formula	case	method	remark	result
Ru(0001) surface with a monolayer of hydrogen adsorbed at fcc hollow sites	surface Ru atom (bonded to 3 H and 9 Ru; level with the surface's top heavy atom; one of 16 alike)	r2SCAN ΔSCF on r2SCAN+rVV10 geometries	-	E_B(Ru 3d5/2) (E_F = 0, calibrated to one experimental line) 279.77 eV; XPS chemical shift of Ru 3d5/2 from the substrate component -0.22 eV; Ru 3d5/2 core-level shift excluding final-state screening, relative to the same line of the substrate -0.17 eV; final-state component of the Ru 3d5/2 CLS (referenced to the substrate line) -0.05 eV
pristine RuAl(110)	surface Ru atom (bonded to H, 6 Al and 4 Ru, and to S of the adsorbate; 0.2 Å above the adsorbate-free surface's top heavy atom) beside reacted BuSH (split into C4H9S (on Ru) and H (on Ru)), adsorbate coverage of 1.00 per nm²	r2SCAN ΔSCF on r2SCAN+rVV10 geometries	its lab check passed, but had no case like this; its calibration, in a metal, may not carry over; other products may be lower	E_B(Ru 3d5/2) (E_F = 0, calibrated to one experimental line) 279.10 eV